A Ga atom (bonded to 6 O; 3.64 Å from the defect) at an O vacancy holding two H (charge 0; as two H on metals; the missing O was bonded to 2 In and 2 Ga; nearest metals In at 1.9 Å, Ga at 2.1 Å, In at 2.1 Å, Ga at 2.9 Å and Ga at 3.4 Å) in amorphous InGaO_x (In/Ga = 2/1) was studied in LAK on r2SCAN geometries (remark: such values missed their lab check; a learned potential made the glass; includes a lasting rearrangement of the glass), where its ⁷¹Ga quadrupole coupling constant (C_Q) equals 24.3 MHz.
Within r2SCAN, a Ga atom (bonded to 4 O; 3.65 Å from the defect) at an O vacancy holding one H (charge +1; as H on metal; the missing O was bonded to 2 Ga and 2 Zn; nearest metals Zn at 1.9 Å, Ga at 1.9 Å, Zn at 2.4 Å, Ga at 2.4 Å and Zn at 3.4 Å) in amorphous Ga-Zn oxide (Ga:Zn = 2:1) (remark: such values missed their lab check; a learned potential made the glass; the sign means little, as η is near 1) is found to have a ⁷¹Ga quadrupole coupling constant (C_Q) of -8.8 MHz and a η_Q of 0.94.
A Ga atom (bonded to 4 O at 1.81 to 1.89 Å) (the highest in coupling of 4 such) in amorphous indium gallium zinc oxide with an atomic ratio of In:Ga:Zn = 1:4:1 (defect-free, melt-quenched sample 3) was studied in LAK on r2SCAN geometries (remark: such values missed their lab check; a learned potential made the glass), where its ⁷¹Ga quadrupole coupling constant (C_Q) equals 22.8 MHz.
Within LAK on r2SCAN geometries, a Ga atom (bonded to 4 O; 2.66 Å from the defect) at an O vacancy holding one H (charge +1; as H on metal; the missing O was bonded to 3 Ga; nearest metals Ga at 1.9 Å, Ga at 2.2 Å, Ga at 2.6 Å, Ga at 2.7 Å and Ga at 2.9 Å) in amorphous form of Ga₂O₃ (remark: such values missed their lab check; a learned potential made the glass) is found to have a ⁷¹Ga quadrupole coupling constant (C_Q) of 9.4 MHz.
Within LAK on r2SCAN geometries, a Ga atom (bonded to 4 O; 3.66 Å from the defect) at an O vacancy holding one H (charge +1; as H on metal; the missing O was bonded to 1 In and 2 Ga; nearest metals Ga at 1.6 Å, Ga at 2.8 Å, In at 2.8 Å, In at 2.9 Å and Zn at 3.2 Å) in amorphous In-Ga-Zn oxide (In:Ga:Zn = 1:2:1) (remark: such values missed their lab check; a learned potential made the glass) is found to have a ⁷¹Ga quadrupole coupling constant (C_Q) of 14.8 MHz.
A Ga atom (bonded to 4 O at 1.81 to 1.87 Å) in amorphous indium gallium zinc oxide with an atomic ratio of In:Ga:Zn = 3:1:1 (defect-free, melt-quenched sample 6) was studied in LAK on r2SCAN geometries (remark: such values missed their lab check; a learned potential made the glass), where its ⁷¹Ga quadrupole coupling constant (C_Q) equals 12.9 MHz.
A Ga atom (bonded to 4 O; 2.99 Å from the defect) at interstitial H (charge -1; as a hydroxyl; nearest metals Zn at 2.4 Å, Zn at 2.4 Å, Ga at 2.8 Å, In at 2.9 Å and Ga at 3.0 Å) in amorphous indium gallium zinc oxide with an atomic ratio of In:Ga:Zn = 2:1:1 was studied in r2SCAN (remark: such values missed their lab check; a learned potential made the glass; it may ionize in a larger cell; metals trap two of the electrons, and in HSE06 such forms are almost never as stable as charge +1), where its ⁷¹Ga quadrupole coupling constant (C_Q) equals 22.1 MHz and its η_Q equals 0.86.
A Ga atom (bonded to 4 O at 1.79 to 1.94 Å) in amorphous GaZnO_x (Ga/Zn = 1/1) (defect-free, melt-quenched sample 6) was studied in r2SCAN with semicore states (remark: such values missed their lab check; a learned potential made the glass), where its ⁷¹Ga quadrupole coupling constant (C_Q) equals 18.8 MHz.
A Ga atom (bonded to 4 O; 3.53 Å from the defect) at interstitial H (charge -1; as a hydroxyl; nearest metals Ga at 2.3 Å, Zn at 2.4 Å, Ga at 2.6 Å, Ga at 2.7 Å and Zn at 2.8 Å) in amorphous GaZnO_x (Ga/Zn = 1/2) was studied in LAK on r2SCAN geometries (remark: such values missed their lab check; a learned potential made the glass; it may ionize in a larger cell; metals trap two of the electrons, and in HSE06 such forms are almost never as stable as charge +1; the sign means little, as η is near 1), where its ⁷¹Ga quadrupole coupling constant (C_Q) equals -16.8 MHz.
A Ga atom (bonded to 5 O at 1.84 to 2.08 Å) in amorphous indium gallium zinc oxide with an atomic ratio of In:Ga:Zn = 5:1:6 (defect-free, melt-quenched sample 5) was studied in r2SCAN with semicore states (remark: such values missed their lab check; a learned potential made the glass), where its ⁷¹Ga quadrupole coupling constant (C_Q) equals 13.1 MHz.
A Ga atom (bonded to 4 O at 1.82 to 1.84 Å) in amorphous indium gallium zinc oxide with an atomic ratio of In:Ga:Zn = 2:1:3 (defect-free, melt-quenched sample 5) was studied in r2SCAN with semicore states (remark: such values missed their lab check; a learned potential made the glass; the sign means little, as η is near 1), where its ⁷¹Ga quadrupole coupling constant (C_Q) equals 14.0 MHz.
Within LAK on r2SCAN geometries, a Ga atom (bonded to 4 O; 3.23 Å from the defect) at interstitial H (charge -1; as a hydroxyl; nearest metals Ga at 2.3 Å, Ga at 2.7 Å, Ga at 2.7 Å, Ga at 2.7 Å and In at 2.8 Å) in amorphous InGaO_x (In/Ga = 1/5) (remark: such values missed their lab check; a learned potential made the glass; metals trap two of the electrons, and in HSE06 such forms are almost never as stable as charge +1; includes a lasting rearrangement of the glass) is found to have a ⁷¹Ga quadrupole coupling constant (C_Q) of 14.3 MHz.
Within r2SCAN with semicore states, a Ga atom (bonded to 4 O at 1.82 to 1.87 Å) (the lower in coupling of 2 such) in amorphous GaZnO_x (Ga/Zn = 5/1) (defect-free, melt-quenched sample 7) (remark: such values missed their lab check; a learned potential made the glass) is found to have a ⁷¹Ga quadrupole coupling constant (C_Q) of -12.0 MHz.
A Ga atom (bonded to 5 O; 3.22 Å from the defect) at interstitial H (charge -1; as H on metal; nearest metals Ga at 1.6 Å, Ga at 1.8 Å, Ga at 2.9 Å, Ga at 3.1 Å and In at 3.2 Å) in amorphous In-Ga oxide (In:Ga = 1:2) was studied in HSE06 on r2SCAN geometries (remark: such values missed their lab check; a learned potential made the glass; usually not the lowest form at this charge; includes a lasting rearrangement of the glass), where its ⁷¹Ga quadrupole coupling constant (C_Q) equals 9.4 MHz.
Within HSE06 on r2SCAN geometries, a Ga atom (bonded to 5 O; 3.72 Å from the defect) at interstitial H (charge -1; as a hydroxyl; nearest metals Zn at 2.4 Å, Zn at 2.5 Å, Zn at 2.6 Å, Zn at 2.7 Å and In at 2.8 Å) in amorphous indium gallium zinc oxide with an atomic ratio of In:Ga:Zn = 1:1:2 (remark: such values missed their lab check; a learned potential made the glass; it may ionize in a larger cell; metals trap two of the electrons, and in HSE06 such forms are almost never as stable as charge +1) is found to have a ⁷¹Ga quadrupole coupling constant (C_Q) of -19.7 MHz.
A Ga atom (bonded to 5 O; to 4 O without the defect; 2.71 Å from the defect) at interstitial H (charge -1; as a hydroxyl; nearest metals Zn at 2.4 Å, Ga at 2.6 Å, Zn at 2.6 Å, Ga at 2.7 Å and Zn at 2.8 Å) in amorphous In-Ga-Zn oxide (In:Ga:Zn = 1:1:4) was studied in LAK on r2SCAN geometries (remark: such values missed their lab check; a learned potential made the glass; the structure isn't a minimum in HSE06; it may ionize in a larger cell; metals trap two of the electrons, and in HSE06 such forms are almost never as stable as charge +1; includes a lasting rearrangement of the glass; the sign means little, as η is near 1), where its ⁷¹Ga quadrupole coupling constant (C_Q) equals 19.5 MHz.
Within HSE06 on r2SCAN geometries, a Ga atom (bonded to 4 O; 3.66 Å from the defect) at interstitial H (charge +1; as a hydroxyl; nearest metals Ga at 2.3 Å, Ga at 2.4 Å, Ga at 2.7 Å, Ga at 2.8 Å and In at 2.9 Å) in amorphous InGaO_x (In/Ga = 1/1) (remark: such values missed their lab check; a learned potential made the glass; the sign means little, as η is near 1) is found to have a ⁷¹Ga quadrupole coupling constant (C_Q) of -17.2 MHz.
Within HSE06 on r2SCAN geometries, a Ga atom (bonded to 4 O; 3.94 Å from the defect) at an O vacancy holding one H (charge -1; as H on metal; the missing O was bonded to 3 In; nearest metals In at 1.9 Å, In at 2.2 Å, In at 2.2 Å, Zn at 3.5 Å and Zn at 3.5 Å) in amorphous In-Ga-Zn oxide (In:Ga:Zn = 3:1:2) (remark: such values missed their lab check; a learned potential made the glass; it may ionize in a larger cell; metals trap two of the electrons, and in HSE06 such forms are almost never as stable as charge +1; includes a lasting rearrangement of the glass) is found to have a ⁷¹Ga quadrupole coupling constant (C_Q) of 9.0 MHz.
Within r2SCAN with semicore states, a Ga atom (bonded to 4 O at 1.82 to 1.86 Å) in amorphous In-Ga-Zn oxide (In:Ga:Zn = 2:1:2) (defect-free, quenched sample 7) (remark: such values missed their lab check; a learned potential made the glass) is found to have a ⁷¹Ga quadrupole coupling constant (C_Q) of -10.7 MHz.
Within LAK on r2SCAN geometries, a Ga atom (bonded to 4 O at 1.79 to 1.93 Å) in amorphous GaZnO_x (Ga/Zn = 1/5) (defect-free, melt-quenched sample 7) (remark: such values missed their lab check; a learned potential made the glass) is found to have a ⁷¹Ga quadrupole coupling constant (C_Q) of -22.7 MHz.
Within r2SCAN, a Ga atom (bonded to 4 O; 3.18 Å from the defect) at an O vacancy (charge 0; the missing O was bonded to 2 Ga and 1 Zn; nearest metals Ga at 0.9 Å, Ga at 2.0 Å, Zn at 2.2 Å, Zn at 2.9 Å and Ga at 3.2 Å) in amorphous In-Ga-Zn oxide (In:Ga:Zn = 2:3:1) (remark: such values missed their lab check; a learned potential made the glass; includes a lasting rearrangement of the glass) is found to have a ⁷¹Ga quadrupole coupling constant (C_Q) of 15.6 MHz and a η_Q of 0.09.
A Ga atom (neighbours O at 1.85, 1.85, 2.03 and 2.12 Å; H at 1.66 Å; nearest metal In at 3.04 Å; 1.66 Å from the defect) at an O vacancy holding two H (charge +2; as one H on metal and a hydroxyl; the missing O was bonded to 3 In and 1 Ga; nearest metals Ga at 1.8 Å, In at 2.2 Å, In at 2.5 Å, In at 2.8 Å and In at 3.6 Å) in amorphous indium gallium zinc oxide with an atomic ratio of In:Ga:Zn = 10:1:1 was studied in LAK on r2SCAN geometries (remark: such values missed their lab check; a learned potential made the glass; includes a lasting rearrangement of the glass), where its ⁷¹Ga quadrupole coupling constant (C_Q) equals 16.3 MHz and its η_Q equals 0.64.
A Ga atom (bonded to 5 O; 4.00 Å from the defect) at an O vacancy holding one H (charge -1; as H on metal; the missing O was bonded to 1 In and 2 Ga; nearest metals Ga at 1.8 Å, In at 2.4 Å, Ga at 2.8 Å, In at 3.4 Å and Ga at 3.5 Å) in amorphous In-Ga-Zn oxide (In:Ga:Zn = 3:2:1) was studied in HSE06 on r2SCAN geometries (remark: such values missed their lab check; a learned potential made the glass; it may ionize in a larger cell; metals trap two of the electrons, and in HSE06 such forms are almost never as stable as charge +1), where its ⁷¹Ga quadrupole coupling constant (C_Q) equals 13.6 MHz.